Calculated properties

Q: What does r2SCAN give for LaCoH6 (R-3m) (under biaxial strain of -1.5% in the (0001) plane, other dimensions fixed) (remark: without LO-TO splitting)?
A: The ω_max(Γ) is 1993 1/cm.